Computed values

orthorhombic YZn₁₀Al₂ (Fmmm)
functional: r²SCAN
bulk modulus B: 92 GPa

tetragonal NaTlCdF₆ (P4₂nm)
functional: r2SCAN with spin–orbit coupling
energy separation of the spin-split valence bands: 6 meV
conduction-electron spin splitting: 0.00 meV

tetragonal MoPd₉Zn₂ (P4/mmm)
functional: r²SCAN
bulk resistivity times mean free path along the axis where the product is largest: 29.4 ×10⁻¹⁶ Ω m²

PdAgAu (C2/m)
functional: r²SCAN
density of states at the Fermi level with spin-orbit coupling: 0.31 per eV per atom

orthorhombic Ni₈ZnSi₂ (Immm)
functional: r²SCAN
principal EFG component V_zz at the Zn site: 0.51 ×10²¹ V/m²
electric field gradient asymmetry η at the zinc nucleus: 0.76
Zn quadrupolar coupling constant C_Q (absolute value): 1.51 MHz
maximum zinc nuclear quadrupole resonance (NQR) frequency: 0.416 MHz
principal EFG component V_zz at the Si site: -1.03 ×10²¹ V/m²
electric field gradient asymmetry η at the silicon nucleus: 0.54

Hf6PtAl2 (P-62m)
functional: r²SCAN
principal EFG component V_zz at the Al site: 3.32 ×10²¹ V/m²
electric field gradient asymmetry η at the aluminum nucleus: 0.00
Al quadrupolar coupling constant C_Q (absolute value): 11.8 MHz
maximum aluminum nuclear quadrupole resonance (NQR) frequency: 3.53 MHz

hexagonal Ca₂SnBi₂ (P6₃/mmc)
functional: r2SCAN+rVV10
plasma frequency: 2.86 eV
√⟨v_F²⟩: 7.21 ×10⁵ m/s
product of resistivity and mean free path: 53.1 ×10⁻¹⁶ Ω m²
plasma frequency along the direction where it is lowest: 2.44 eV
maximum Drude plasma frequency: 3.55 eV
figure of merit ρλ along the optimal transport axis: 38.9 ×10⁻¹⁶ Ω m²

tetragonal SrCaB₁₂ (P4/mmm)
functional: r²SCAN
modulus of rigidity: 105 GPa
Young modulus: 257 GPa
transverse contraction ratio: 0.22
crystallographic density D_x: 2.96 g/cm^3
inverse volume compressibility: 154 GPa
Ranganathan–Ostoja-Starzewski anisotropy index: 2.2